DFT results

Te8Se (space group C2), (100) surface, 11.1 Å film / LDA (remark: doubtful: it includes the strain energy of another functional's geometry) / specific surface energy: 0.28 J/m2
(0 0 1) SnGeO₄ surface (space group P2₁/c), 7.6 Å film / GGA-PBEsol / E_vac − E_VBM: 7.28 eV
lonsdaleite (carbon) (space group P6₃/mmc), (0001) surface, 10.4 Å film, hydrogen-capped / HSE06@PBE / E_vac − E_VBM: 3.78 eV
Hf₂Si₂PI (space group P4mm) / GGA-PBE / lattice parameter a: 3.582 Å / lattice parameter c: 9.367 Å
(0 0 1) B20 cobalt monosilicide surface, 4.4 Å film / GGA-PBEsol / E_vac − E_F: 4.73 eV; vs experiment: CoSi (P213): work function 4.87 eV (polycrystal)
Ta3Ge4Si2 (space group C2), (001) surface, 20.0 Å film / optB86b-vdW / E_vac − E_F: 4.48 eV
Fe₂SeTe (space group P6̄m2) / GGA-PBE / lowest zone-centre optic mode frequency (negative when imaginary): 100.2 cm⁻¹
zincblende cadmium(II) oxide / GGA-PBE / lattice parameter a: 5.134 Å / mass density: 6.302 g/cm³ / average distance from each atom to its closest neighbor: 2.223 Å / average bond length from Cd to its 4 closest atoms: 2.223 Å; vs experiment: CdO (rock-salt, Fm-3m): density 8.15 g/cm³